Simulation summary

According to GGA-PBEsol, KYHfTiO6 in F-43m has a volume of 12.4 Å³ per atom.
At the PET-OMat-S (machine-learned potential) level, Mo2NiW2 in P1 ((001) plane strained biaxially by -0.75%) shows a volume of 15.1 Å³ per atom.
At the HSE06+D3 level, Al2Ca2Te5 in P-3m1 shows a volume of 33.0 Å³ per atom.
According to r²SCAN, TiIrSi in Pnma (at 5 GPa) has a volume of 14.2 Å³ per atom.